First-principles data

compound & space group & system & method & remark & substitution energy [eV] \\
\hline
TiNiSi2 & Pmm2 & In substituting for Si (site 1 of 2), 1 in 16 & PBEsol & doubtful: it includes the strain energy of another functional's geometry & 1.3 \\